When the Co_Mo-V_Te defect pair in a free-standing 2H-MoTe2 monolayer is calculated with HSE06 (remark: such sites, shapes and spins missed their lab check), the distance from Co to the nearest Te atom, charge state q = +2 is 2.54 Å, the atomic charge of Co by Bader partitioning, total charge +2 is 0.32 e, the distance from Co to the nearest Te atom, charge state q = +1 is 2.51 Å, the atomic charge of Co by Bader partitioning, total charge +1 is 0.25 e, the distance from Co to the nearest Te atom, charge state q = 0 is 2.51 Å and the atomic charge of Co by Bader partitioning, total charge 0 is 0.12 e.